| Compound | System | Functional | Remark | (-1/-2) charge transition level above the VBM of 4H-SiC [eV] |
|---|---|---|---|---|
| a Si dangling bond (backed by three C) with N in place of the Si near the interface of SiO2 on the polar faces of 4H-SiC (model 3) | 0.7 Å into the 4H-SiC from interface 1, the Si face, (0001), of 4H-SiC against SiO2 | HISS | one site in one model; one charge is only metastable; the same calculation in HSE06 missed its lab check | 3.87 |